First-principles data

wurtzite GaN (P63mc)
functional: PBEsol
VRH shear modulus G: 108.2 GPa
isotropic Young's modulus in the Voigt–Reuss–Hill (VRH) scheme: 272.4 GPa
C<sub>11</sub>: 346.1 GPa
C<sub>12</sub>: 127.3 GPa
C<sub>13</sub>: 91.62 GPa
observed: shear modulus 118 GPa, Young's modulus 308 GPa (single crystal), C11 390 GPa (298 K), C12 145 GPa (wurtzite, single crystal, bulk), C13 106 GPa (wurtzite)

GaBP2 (R3m)
functional: PET-MAD-S 1.6+D3(BJ) (machine-learned potential)
VRH shear modulus G: 82.57 GPa
isotropic Young's modulus in the Voigt–Reuss–Hill (VRH) scheme: 199.7 GPa
C<sub>11</sub>: 216.8 GPa
C<sub>12</sub>: 51.69 GPa
C<sub>13</sub>: 52.71 GPa
C<sub>33</sub>: 292.4 GPa

rutile OsO<sub>2</sub>
functional: PET-OMAD-S (machine-learned potential)
VRH shear modulus G: 83.11 GPa
isotropic Young's modulus in the Voigt–Reuss–Hill (VRH) scheme: 227.5 GPa
C<sub>11</sub>: 307.9 GPa
C<sub>12</sub>: 280.4 GPa
C<sub>13</sub>: 217.8 GPa
C<sub>33</sub>: 618.5 GPa

RuNiAl<sub>2</sub> (P4/mmm)
functional: PET-OMat-S (machine-learned potential)
VRH shear modulus G: 96.63 GPa
isotropic Young's modulus in the Voigt–Reuss–Hill (VRH) scheme: 243.8 GPa
C<sub>11</sub>: 265.5 GPa
C<sub>12</sub>: 124.4 GPa
C<sub>13</sub>: 114.4 GPa
C<sub>33</sub>: 296.7 GPa